Calculated properties

Q: What does r2SCAN+rVV10 give for the reaction Mo(CO)6 → Mo(CO)5* + CO at a full inhibitor layer of (dimethylamino)trimethylsilane (bound by SiMe3(NMe2) + H* → SiC3H9* + C2H7N; 2.8 per nm²), less one molecule per cell, on amorphous SiO2 with 4.1 OH per nm² (1.45 nm² cell) (remark: one patch of a glass that a learned potential made; the slab has a lower form)?
A: The Bader partial charge on the reacting O atom in the transition-state structure is -1.68 e, the Bader partial charge on the reacting Mo atom in the transition-state structure is 1.42 e and the Bader partial charge on the reacting C atom in the transition-state structure is 1.17 e.

Task: estimate the r2SCAN+rVV10 result for the reaction O-H* + SiMe3(NEt2) → O-SiMe3* + HNEt2 (SiMe3(NEt2) = (diethylamino)trimethylsilane) on OH-terminated amorphous Al₂O₃ (7.2 OH nm⁻²) (supercell area of 1.11 nm²) (remark: one patch of a glass that a learned potential made; the slab has a lower form).
Answer: Bader partial charge on the reacting O atom in the transition-state structure -1.66 e, Bader partial charge on the reacting H atom in the transition-state structure 0.49 e, Bader partial charge on the reacting Si atom in the transition-state structure 2.96 e and Bader partial charge on the reacting N atom in the transition-state structure -1.31 e

Q: What does r2SCAN+rVV10 give for the reaction Ru(tmm)(CO)3 → Ru(tmm)(CO)2* + CO (Ru(tmm)(CO)3 = tricarbonyl(trimethylenemethane)ruthenium) at a full inhibitor layer of (dimethylamino)trimethylsilane (bound by SiMe3(NMe2) + H* → SiC3H9* + C2H7N; 3.0 per nm²), less one molecule per cell, on hydroxylated m-ZrO₂(1̄11) with 4.5 bridging OH/nm² (supercell area of 1.33 nm²) (remark: an unconfirmed saddle)?
A: The Bader partial charge on the reacting O atom in the transition-state structure is -1.25 e, the Bader partial charge on the reacting Ru atom in the transition-state structure is 0.86 e and the Bader partial charge on the reacting C atom in the transition-state structure is 1.15 e.

Task: estimate the r2SCAN+rVV10 result for the reaction O-H* + O-Hf(C5H5)(NMe2)2* → (O)2Hf(C5H5)(NMe2)* + HNMe2 (later ligand exchange; following O-H* + HfCp(NMe2)3 → O-Hf(C5H5)(NMe2)2* + HNMe2; the grafted Hf is bonded to two O of the surface) on hydroxylated monoclinic HfO₂(1̄11) with 2.3 terminal and 2.3 bridging OH/nm² (surface supercell of 1.31 nm²).
Answer: q_Bader of the reacting O atom at the TS -1.32 e, q_Bader of the reacting H atom at the TS 0.57 e and q_Bader of the reacting N atom at the TS -1.23 e